DFT results

PBE run on HfZr2N3 (space group I4/mmm), (110) face, 9.2 Å slab finished: density of states within about 0.2 eV of the Fermi energy = 0.410 states/eV per atom
PBE run on Mn2NiAg (space group P4/mmm), (110) face, 6.1 Å slab (remark: doubtful) finished: density of states within about 0.2 eV of the Fermi energy = 0.563 states/eV per atom, spin polarization near EF = -28.22 %
r²SCAN run on marcasite-type CuSe2, (100) face, 7.6 Å slab finished: density of states within about 0.2 eV of the Fermi energy = 0.624 states/eV per atom
PBE run on PtNiCuZn (space group Pmm2), (110) face, 8.7 Å slab (remark: doubtful) finished: density of states within about 0.2 eV of the Fermi energy = 0.715 states/eV per atom